Q: What does DFT-PBEsol give for Mg2Zn5S7 in R3m (on the lattice of Mg2Cd5S7)?
A: The theoretical bandgap is 1.51 eV.